## 2H-MoS2 (space group P63/mmc), N on S's site next to O on S's site, 2H polytype, at the measured lattice, charge -1, C3v symmetry, local vibrational mode: the 3rd highest of 3, shared by the defect's N and O
r2SCAN meta-GGA results
harmonic ¹⁴N → ¹⁵N isotope shift for the defect N atom: -5.7 1/cm
Δω_harm (¹⁶O → ¹⁸O at the defect O): -13.6 1/cm

## ZnO (zinc oxide), Liᵢ–Li_Zn center, charge 0, Cs symmetry, local vibrational mode: the 5th highest of 8, shared by the defect's Li and Li, in a phonon gap
r2SCAN meta-GGA results
remark: its lab check passed, but had no case like this; the structure may be metastable in r2SCAN
harmonic wave-number shift on replacing ⁷Li by ⁶Li at both of the defect's Li: 9.5 1/cm

## monoclinic zirconium dioxide, Si_Zr–La_Zr center, charge -1, C1 symmetry, local vibrational mode: the 3rd highest of 3
r2SCAN meta-GGA results
remark: its lab check passed, but had no case like this; may lie within the host's longitudinal optical band
²⁸Si→³⁰Si isotope shift of the harmonic frequency for the defect's Si atom: -7.8 1/cm

## CuAu-I ordered GaInAs₂, Te_As–C_As center, In and Ga in alternate (001) planes (the real alloy is mostly random), charge 0, Cs symmetry, local vibrational mode: the 2nd highest of 3, mainly a stretch of Ga-C
r2SCAN meta-GGA results
change in harmonic wavenumber when the defect's carbon-12 atom is replaced by carbon-13: -20.0 1/cm

## β-gallium(III) oxide, Oᵢ–Si_Ga center, charge -1, at a 4-fold site of Ga, C1 symmetry, local vibrational mode: the 2nd highest of 3
r2SCAN meta-GGA results
remark: its lab check passed, but had no case like this; the structure may be metastable in r2SCAN
²⁸Si→³⁰Si isotope shift of the harmonic frequency for the defect's Si atom: -2.4 1/cm
Δω_harm (¹⁶O → ¹⁸O at the defect O): -6.5 1/cm
harmonic ¹⁶O → ¹⁸O isotope shift for an O atom 2.34 Å from the defect O atom: -17.6 1/cm

## AlN (aluminum nitride), Hᵢ–Ge_Al center, charge 0, Cs symmetry, local vibrational mode: the 3rd highest of 3
r2SCAN meta-GGA results
Δω_harm (H→D at the defect): -369.5 1/cm
ratio of harmonic wavenumbers before and after replacing the H atom in the defect with deuterium: 1.368

## 4H-silicon carbide (space group No. 186), vanadium substitutional on Si neighboring C on the Si site, 4H polytype, charge +1, Cs symmetry, local vibrational mode: the 6th highest of 6 found about its light atoms, mainly a stretch of C-C, in a phonon gap
r2SCAN meta-GGA results
remark: its lab check passed, but had no case like this; the defect has a further local mode, which wasn't calculated
change in harmonic wavenumber when the defect's carbon-12 atom is replaced by carbon-13: -6.6 1/cm
¹²C→¹³C isotope shift of the harmonic frequency for one C atom 1.67 Å from the defect's C: -9.2 1/cm

## GaN (gallium nitride), S_N defect, charge +1, C3v symmetry, local vibrational mode: the 2nd highest of 2, 2-fold degenerate, in a phonon gap
r2SCAN meta-GGA results
remark: its lab check passed, but had no case like this
harmonic isotope shift for ³²S → ³⁴S at the S atom of the defect: -9.2 1/cm

## hexagonal lanthana, Hᵢ–Al_La center, charge -1, Cs symmetry, local vibrational mode: the 3rd highest of 7
r2SCAN meta-GGA results
¹⁶O → ¹⁸O isotope shift of the harmonic frequency for an O atom 1.78 Å from the defect Al atom: -2.4 1/cm

## InP (indium phosphide), V_P–N_P center, charge +1, C1 symmetry, local vibrational mode: the highest of 3, mainly a stretch of In-N
r2SCAN meta-GGA results
remark: the structure may be metastable in r2SCAN
harmonic ¹⁴N → ¹⁵N isotope shift for the defect N atom: -15.5 1/cm

## zinc-blende GaAs (space group F-43m), C on As's site next to Te on As's site, charge 0, Cs symmetry, local vibrational mode: the 3rd highest of 3, mainly a stretch of Ga-C
r2SCAN meta-GGA results
change in harmonic wavenumber when the defect's carbon-12 atom is replaced by carbon-13: -20.4 1/cm

## c-boron nitride, Hᵢ–C_N center, charge 0, Cs symmetry, local vibrational mode: the 2nd highest of 2, a bend or wag of H across its bond to C
r2SCAN meta-GGA results
Δω_harm (H→D at the defect): -381.4 1/cm
ratio of harmonic wavenumbers before and after replacing the H atom in the defect with deuterium: 1.276
change in harmonic wavenumber when the defect's carbon-12 atom is replaced by carbon-13: -2.7 1/cm

## ZnSe (zinc selenide), N_Se–Cl_Se center, charge 0, Cs symmetry, local vibrational mode: the 3rd highest of 4, mainly a stretch of Zn-N
r2SCAN meta-GGA results
harmonic ¹⁴N → ¹⁵N isotope shift for the defect N atom: -15.8 1/cm

## AlAs (aluminum arsenide), Hᵢ–V_As center, charge 0, C2v symmetry, local vibrational mode: the 2nd highest of 7, a bend or wag of H across its bonds to Al and Al
r2SCAN meta-GGA results
remark: the cell may be too small; may depend on the cell's size and k-points
Δω_harm (H→D at the defect): -201.7 1/cm
ratio of harmonic wavenumbers before and after replacing the H atom in the defect with deuterium: 1.398

## hexagonal germania, Si_Ge–Si_Ge center, charge 0, C1 symmetry, local vibrational mode: the 4th highest of 16
r2SCAN meta-GGA results
remark: its lab check passed, but had no case like this; may lie within the host's longitudinal optical band
harmonic isotope shift for ²⁸Si → ³⁰Si at both Si atoms of the defect: -7.3 1/cm

## cubic yttria, N_O–Hf_Y center, charge 0, C1 symmetry, local vibrational mode: the only one
r2SCAN meta-GGA results
remark: its lab check passed, but had no case like this
harmonic ¹⁴N → ¹⁵N isotope shift for the defect N atom: -17.4 1/cm

## theta-aluminum oxide, V_Al–N_O center, charge 0, at a 3-fold site of O, Cs symmetry, local vibrational mode: the only one, mainly a stretch of O-N
r2SCAN meta-GGA results
remark: its lab check passed, but had no case like this
harmonic ¹⁴N → ¹⁵N isotope shift for the defect N atom: -24.6 1/cm
¹⁶O → ¹⁸O isotope shift of the harmonic frequency for an O atom 1.28 Å from the defect N atom: -34.4 1/cm

## diamond-cubic Ge (space group Fd-3m), C on Ge's site next to Si on Ge's site, at the measured lattice, charge 0, C3v symmetry, local vibrational mode: the 3rd highest of 4, 2-fold degenerate
r2SCAN meta-GGA results
change in harmonic wavenumber when the defect's carbon-12 atom is replaced by carbon-13: -0.7 1/cm
²⁸Si→³⁰Si isotope shift of the harmonic frequency for the defect's Si atom: -8.9 1/cm

## fluorite calcium fluoride, Hᵢ defect, charge -1, Oh symmetry, local vibrational mode: the only one, 3-fold degenerate
r2SCAN meta-GGA results
Δω_harm (H→D at the defect): -262.1 1/cm
ratio of harmonic wavenumbers before and after replacing the H atom in the defect with deuterium: 1.376

## bixbyite scandia, Hᵢ–F_O center, charge -1, C1 symmetry, local vibrational mode: the 2nd highest of 3
r2SCAN meta-GGA results
Δω_harm (H→D at the defect): -350.5 1/cm
ratio of harmonic wavenumbers before and after replacing the H atom in the defect with deuterium: 1.389

## HfZrO₄ (HZO) (space group No. 7), Si_Hf–Ga_Hf center, polar orthorhombic phase, Hf and Zr in alternate (001) planes, charge -1, C1 symmetry, local vibrational mode: the 3rd highest of 3
r2SCAN meta-GGA results
remark: its lab check passed, but had no case like this
²⁸Si→³⁰Si isotope shift of the harmonic frequency for the defect's Si atom: -10.6 1/cm
¹⁶O → ¹⁸O isotope shift of the harmonic frequency for an O atom 1.66 Å from the defect Si atom: -14.0 1/cm

## 2H-WS2 (space group P63/mmc), N on S's site next to Nb on W's site, 2H polytype, at the measured lattice, charge 0, Cs symmetry, local vibrational mode: the highest of 5
r2SCAN meta-GGA results
harmonic ¹⁴N → ¹⁵N isotope shift for the defect N atom: -19.7 1/cm

## bixbyite indium(III) oxide, Si_In–Mg_In center, charge 0, C1 symmetry, local vibrational mode: the highest of 6 found about its light atoms, mainly a stretch of O-Si
r2SCAN meta-GGA results
remark: its lab check passed, but had no case like this; the structure may be metastable in r2SCAN; further local modes may be missing
²⁸Si→³⁰Si isotope shift of the harmonic frequency for the defect's Si atom: -12.5 1/cm
¹⁶O → ¹⁸O isotope shift of the harmonic frequency for an O atom 1.67 Å from the defect Si atom: -12.4 1/cm

## Cu₂O (copper(I) oxide) (space group No. 224), Hᵢ–Cl_O center, charge 0, C1 symmetry, local vibrational mode: the 2nd highest of 3
r2SCAN meta-GGA results
remark: the structure may be metastable in r2SCAN; may depend on the cell's size and k-points
Δω_harm (H→D at the defect): -396.7 1/cm
ratio of harmonic wavenumbers before and after replacing the H atom in the defect with deuterium: 1.404